At the r2SCAN meta-GGA level, Si3Ge (P-4m2) with B on 1.04% of the Si sites (3.8×10²⁰ cm⁻³) (ordered alloy, periodic array of neutral dopants, site beside 4 Si, at the undoped r2SCAN lattice, site symmetry -42m, no spin-orbit coupling) (remark: the same calculation in HSE06 missed its lab check; another form is close in energy, and other methods may prefer it) shows a hole optical effective mass of 0.325 m0 and an unscreened Drude plasma energy of 1.26 eV.
At the r2SCAN meta-GGA level, bulk AlP (F-43m) in which 1.56% of the phosphorus sites are occupied by carbon (impurity density 3.8×10²⁰ cm⁻³) (periodic array of neutral dopants, at the undoped r2SCAN lattice, no spin-orbit coupling) (remark: the same calculation in HSE06 missed its lab check) shows a hole optical effective mass of 0.639 m0 and an unscreened Drude plasma energy of 0.906 eV.